First-principles data

r²SCAN+rVV10 with HSE06 band edges run on chalcopyrite AlLiTe2, vacant lithium site (VLi) (remark: further charges may be stable) finished: emission width at 300 K (electron capture at charge 0) = 0.29 eV